With DFT (PBE), we obtain for a neutral vacancy on the Zr sublattice (site 3 of 3) in Zr5CN4 [R-3m, #166] (30-atom host supercell) a density of states within about 0.4 eV of the Fermi level of 0.254 states/eV per atom. Calculations on corundum-type Ti2O3 [R-3c, #167] with DFT (PBE) yield a density of states within about 0.4 eV of the Fermi level of 0.497 states/eV per atom. Calculations on Pd3PtGe4 [Cmc2_1, #36] with LAK yield a density of states within about 0.4 eV of the Fermi level of 0.263 states/eV per atom. Calculations on Mo3ReS5Se3 [Pm, #6] with PBE+D3(BJ) yield a density of states within about 0.4 eV of the Fermi level of 0.260 states/eV per atom and an energy of mixing from Mo4S5Se3 and Re4S5Se3 in the Pm structure of 23.23 meV/atom. With DFT (PBEsol), we obtain for a neutral vacancy on the C sublattice (next to 6 Ti) in Ti3HfC2N2 [Pmm2, #25] (32-atom host supercell) a density of states within about 0.4 eV of the Fermi level of 0.311 states/eV per atom. With WC, we obtain for Cu3Sn2Bi [P-3m1] a density of states within about 0.4 eV of the Fermi level of 0.401 states/eV per atom. With rev-vdW-DF2, we obtain for a Pt-on-Co substitution in fluorite-type CoSi2 [Fm-3m, #225] (substituted fraction x = 1/8) a density of states within about 0.4 eV of the Fermi level of 0.305 states/eV per atom. With DFT (PBEsol), we obtain for neutral antisite Hf on the Ba sublattice (site 2 of 2) in Pb2HfBa3O9 [P4/mmm, #123] (30-atom host supercell) a density of states within about 0.4 eV of the Fermi level of 0.111 states/eV per atom. With DFT-LDA, we obtain for a neutral C-on-N antisite in Zr4Al2CN [P-3m1] (32-atom cell) a density of states within about 0.4 eV of the Fermi level of 0.372 states/eV per atom. Calculations on In3Te4 [Fd-3m, #227] with r²SCAN+D3(BJ)-ATM yield a density of states within about 0.4 eV of the Fermi level of 0.327 states/eV per atom. Calculations on a freestanding sheet of WTiS2Se2 with DFT (PBE) yield a density of states within about 0.4 eV of the Fermi level of 0.466 states/eV per atom. With WC, we obtain for rock-salt HfN a density of states within about 0.4 eV of the Fermi level of 0.282 states/eV per atom. Calculations on neutral antisite Ni on the Al sublattice (next to 10 Al and 2 Ni) in Al5Ni [P2/m, #10] (36-atom host supercell) with WC yield a density of states within about 0.4 eV of the Fermi level of 0.375 states/eV per atom. Calculations on an I-on-Se substitution (next to 1 Cu and 3 In) in InCuSe2 [R3m, #160] (with 7.14% iodine) with PBE+D3 yield a density of states within about 0.4 eV of the Fermi level of 0.235 states/eV per atom. Calculations on a Br-on-Se substitution (site 1 of 2) in Sn4S3Se2Te3 [Pm, #6] (substituted fraction x = 1/4) with r2SCAN meta-GGA yield a density of states within about 0.4 eV of the Fermi level of 0.220 states/eV per atom. With DFT (PBEsol), we obtain for h-Al2Ti a density of states within about 0.4 eV of the Fermi level of 0.501 states/eV per atom. With MS2, we obtain for F substituting for N (next to 3 Ti and 3 Zr) in Zr2TiN3 [P-3m1] (8.33% F) a density of states within about 0.4 eV of the Fermi level of 0.392 states/eV per atom. With PBE+D3(BJ), we obtain for HfSTe [P3m1, #156] a density of states within about 0.4 eV of the Fermi level of 0.210 states/eV per atom. With r2SCAN meta-GGA, we obtain for Ga substituting for Si (site 2 of 3) in Pt2Pd2GeSi3 [Pm] (16.7% Ga) a density of states within about 0.4 eV of the Fermi level of 0.230 states/eV per atom. Calculations on CoIr [P4/mmm] with DFT (PBE) yield a density of states within about 0.4 eV of the Fermi level of 1.394 states/eV per atom, a spin polarisation near the Fermi level of -7.09 % and a largest spin moment on one atom of 1.135 μB. Calculations on Fe4Cu2PtNi [Amm2] with DFT (PBEsol) yield a density of states within about 0.4 eV of the Fermi level of 0.828 states/eV per atom, a spin polarisation near the Fermi level of -41.90 %, a largest spin moment on one atom of 2.603 μB and an energy of mixing from Fe6PtNi and Cu6PtNi in the P-6m2 structure of 4.691 meV/atom. With DFT (PBEsol), we obtain for a neutral vacancy on the Zr sublattice in ZnNi4Zr [F-43m, #216] (24-atom host supercell) a density of states within about 0.4 eV of the Fermi level of 0.758 states/eV per atom. With r2SCAN meta-GGA, we obtain for a Sc-on-Y substitution in YB2C2 [P4/mbm, #127] (substituted fraction x = 1/8) a density of states within about 0.4 eV of the Fermi level of 0.170 states/eV per atom. Calculations on a neutral Cu vacancy (next to 10 Cu and 2 Ni) in NiCu3 [Cmmm] (32-atom cell) with DFT (PBEsol) yield a density of states within about 0.4 eV of the Fermi level of 0.573 states/eV per atom. With DFT (PBEsol), we obtain for a neutral vacancy on the Ni sublattice in NiSb2 [Pnnm, #58] (24-atom host supercell) a density of states within about 0.4 eV of the Fermi level of 0.453 states/eV per atom. Calculations on Al2CuNi [Cm, #8] with PW91 yield a density of states within about 0.4 eV of the Fermi level of 0.263 states/eV per atom. Calculations on a Se-on-I substitution in MoPI [P6_3mc, #186] (with 25% selenium) with r2SCAN meta-GGA yield a density of states within about 0.4 eV of the Fermi level of 0.307 states/eV per atom. Calculations on a vanadium-on-Nb substitution in NbTaC2 [P-6m2, #187] (substituted fraction x = 1/8) with r²SCAN+SOC yield a density of states within about 0.4 eV of the Fermi level of 0.384 states/eV per atom. Calculations on a Sc-on-W substitution in TiWSe4 [P-6m2, #187] (substituted fraction x = 1/4) with GFN1-xTB (tight binding) (remark: doubtful: it relaxed to a cell whose proportions differ from the given one's by over 8%) yield a density of states within about 0.4 eV of the Fermi level of 0.891 states/eV per atom. Calculations on a neutral vacancy on the C sublattice (next to 4 Ti and 2 W) in WTi3C2 [Ima2, #46] (24-atom host supercell) with r²SCAN+SOC yield a density of states within about 0.4 eV of the Fermi level of 0.620 states/eV per atom. Calculations on an As-on-Te substitution in a sheet of HfSeTe (with 8.33% arsenic) with DFT (PBEsol) yield a density of states within about 0.4 eV of the Fermi level of 0.194 states/eV per atom. With DFT (PBE), we obtain for a neutral O interstitial in C15 HfW2 [Fd-3m] (24-atom cell) a density of states within about 0.4 eV of the Fermi level of 0.457 states/eV per atom.